First-principles data

Formula	Space group	Method	Result	experimental value
Hf₂ZrCo₄Si₄	Immm	r²SCAN	single-crystal elastic constant C44 120 GPa; single-crystal elastic constant C55 134 GPa; single-crystal elastic constant C66 147 GPa	-
CaRhIO₆	P-31c	r²SCAN	energy above hull (E_hull) 0.0 meV/atom; cohesive energy 4.16 eV atom⁻¹; crystal density 5.23 g/cm^3; ΔE_f with SOC -1.287 eV atom⁻¹	-
Ni₆PdPt₅	Immm	r²SCAN	density of states at the Fermi level with spin-orbit coupling 1.09 per eV per atom	-
LuThPd₂	Amm2	r²SCAN	unscreened intraband plasma energy 4.18 eV; lowest of the three principal unscreened plasma energies 3.63 eV; lowest bulk plasmon energy 12.70 eV; plasmonic quality factor −ε_1/ε_2 at 633 nm 0.06; solar energy absorption of an opaque layer 42 %; luminous transmittance of a 10 nm thick film 32 %	-
La₄Ni₂C₅	Pmm2	r²SCAN	average interband ε₂ between 800 and 2500 nm 14	-
In₃Se₄	P-43m	r2SCAN+rVV10	V/N 30 Å3/atom	-
C₁₆H₁₂N₂S	P-1	r2SCAN+rVV10	conduction-band effective mass at 16° from [1−1−1] 3.3 m₀; conduction-band effective mass at 14° from [111] 5.4 m₀; conduction-band effective mass at 20° from [01−1] 36 m₀	-
Li₇N₂H	R-3m	r²SCAN	number of electrons in occupied 2p states per N atom 5.0; occupied N 2p band center relative to the valence band maximum -1.16 eV; number of electrons in occupied 1s states per H atom 1.5; occupied H 1s band center relative to the valence band maximum -4.00 eV	-
Cs₂Cu₃MnF₁₂	R-3m	r2SCAN+U	Cu quadrupolar coupling magnitude 116 MHz; highest pure quadrupole resonance frequency of copper 58.2 MHz; V_zz at the Mn nucleus 0.21 ×10²¹ V/m²; Mn quadrupolar asymmetry parameter η_Q 0.11; Mn quadrupolar coupling magnitude 1.66 MHz; highest pure quadrupole resonance frequency of manganese 0.497 MHz	-
MnAgAu	I4mm	r²SCAN	Mn–Au nearest-neighbor distance 2.75 Å; Mn–Ag nearest-neighbor distance 2.80 Å	-
Ti2GaAl3	Cmmm	r²SCAN	V_zz at the Ti nucleus 1.65 ×10²¹ V/m²; Ti quadrupolar asymmetry parameter η_Q 0.91; Ti quadrupolar coupling magnitude 9.83 MHz; highest pure quadrupole resonance frequency of titanium 1.92 MHz; V_zz at the Ga nucleus 7.54 ×10²¹ V/m²; Ga quadrupolar asymmetry parameter η_Q 0.45	-
Ag₉Ge₂O₈I	C2/m	r²SCAN	V_zz at the Ge nucleus -1.74 ×10²¹ V/m²; Ge quadrupolar asymmetry parameter η_Q 0.70; Ge quadrupolar coupling magnitude 8.27 MHz; highest pure quadrupole resonance frequency of germanium 1.32 MHz; V_zz at the I nucleus -7.04 ×10²¹ V/m²; I quadrupolar asymmetry parameter η_Q 0.86	-
RbLiHfSe₃	Cmcm	r2SCAN+rVV10	Li–Se nearest-neighbor distance 2.43 Å; Hf–Se nearest-neighbor distance 2.70 Å; Rb–Se nearest-neighbor distance 3.40 Å	-
UCl₄F	I4/m	HSE06	calculated minimum direct band gap 3.65 eV	-
Cu₄Au₃Al	Immm	r²SCAN	density of states at the Fermi level with spin-orbit coupling 0.24 per eV per atom	-
Sn2OF2	C2/m	r2SCAN+rVV10	energy above hull (E_hull) 83 meV/atom; cohesive energy 4.28 eV atom⁻¹; crystal density 5.38 g/cm^3; ΔE_f with SOC -1.959 eV atom⁻¹	density = 5.11 g/cm³ (single crystal, measured density)